Calculated properties

PET-MAD-S 1.6 (machine-learned potential) run on Pb5C3Ge2 (space group P3m1) finished: lowest optical phonon at the zone centre (negative if imaginary) = 16.49 cm⁻¹
PET-OMAD-S (machine-learned potential) run on WV2 (space group Fd-3m) finished: lowest optical phonon at the zone centre (negative if imaginary) = 148.1 cm⁻¹
MACE-MPA-0 (machine-learned potential) run on AuAg7InBi (space group Pm) finished: lowest optical phonon at the zone centre (negative if imaginary) = 30.18 cm⁻¹
rVV10 run on CrPtS4 (space group P2/m) finished: lowest optical phonon at the zone centre (negative if imaginary) = 105.8 cm⁻¹
GFN1-xTB (tight binding) run on Ge7C (space group P3m1) finished: lowest optical phonon at the zone centre (negative if imaginary) = 35.35 cm⁻¹
PBE run on HfSiO4 (space group P-4m2) finished: lowest optical phonon at the zone centre (negative if imaginary) = -44.22 cm⁻¹
r2SCAN run on Bi2Te2S, sheet, +3.6% uniaxial strain along a shortest lattice vector finished: lowest optical phonon at the zone centre (negative if imaginary) = 30.83 cm⁻¹
MACE-MPA-0 (machine-learned potential) run on SnSiSe4 (space group Fmm2) finished: lowest optical phonon at the zone centre (negative if imaginary) = 27.36 cm⁻¹
PBEsol run on CsRbClI (space group P4mm), -3.6% (001) biaxial strain, out-of-plane dimension fixed finished: lowest optical phonon at the zone centre (negative if imaginary) = 21.53 cm⁻¹, mean electronic relative permittivity = 2.713, long-wavelength refractive index (mean over directions) = 1.647, birefringence (extraordinary less ordinary index) = -0.024
SevenNet-l3i5+D3(BJ) (machine-learned potential) run on Mg3CdF8 (space group Pmmm) finished: lowest optical phonon at the zone centre (negative if imaginary) = 17.01 cm⁻¹
PBEsol run on InGaAlP3 (space group Imm2), (001) in-plane biaxial strain of +2% finished: lowest optical phonon at the zone centre (negative if imaginary) = 75.98 cm⁻¹, mean electronic relative permittivity = 10.18, long-wavelength refractive index (mean over directions) = 3.191
r2SCAN run on silicon (Si) (space group C2/m), +1.6% (001) biaxial strain, out-of-plane dimension fixed finished: lowest optical phonon at the zone centre (negative if imaginary) = 107.7 cm⁻¹
PBE run on magnesium hafnate (MgHfO3) (space group R-3) finished: lowest optical phonon at the zone centre (negative if imaginary) = 124.4 cm⁻¹
GFN1-xTB (tight binding) run on Ga5As4Sb (space group Cm) finished: lowest optical phonon at the zone centre (negative if imaginary) = 36.87 cm⁻¹
LDA run on Pb4S3Se (space group R-3m), -2.4% strain along [0001], no Poisson relaxation finished: lowest optical phonon at the zone centre (negative if imaginary) = 43.83 cm⁻¹
PBEsol run on NiCo2Te4 (space group Fd-3m) finished: lowest optical phonon at the zone centre (negative if imaginary) = 87.66 cm⁻¹